Calculated properties

r2SCAN+rVV10 predicts that the reaction InCl(g) → InCl* (adsorption of a growth species) on H/InP(001)-(2×2) (one H on each dimer, 1.39 nm² cell) has a shortest bond from the adsorbed In to the surface's P of 2.84 Å, a Hirshfeld charge of the adsorbed In atom of 0.25 e and a Hirshfeld charge of the adsorbed Cl atom of -0.28 e.